Simulation summary

Compound; Space group; Functional; Remark; Energy of mixing ΔE_mix (reference states: GeSi4C4Sn and GePb4C4Sn, both in space group I-4) [meV/atom]
GePbSi3C4Sn; P1; LAK; doubtful: it includes the strain energy of another functional's geometry; 37.82